rev-vdW-DF2 gives VSe2 (vanadium diselenide) in P6_3mc a density ρ of 5.875 g cm⁻³, a mean nearest-neighbor separation of 2.490 Å, a lattice parameter a of 3.332 Å, a cell length c of 24.56 Å and an average V-site bond length (6 nearest neighbors) of 2.492 Å.
GGA-PBEsol predicts that BaYPt4 in F-43m has a density ρ of 14.43 g cm⁻³, a mean nearest-neighbor separation of 2.887 Å, a lattice parameter a of 7.738 Å and an average Y-site bond length (16 nearest neighbors) of 3.243 Å.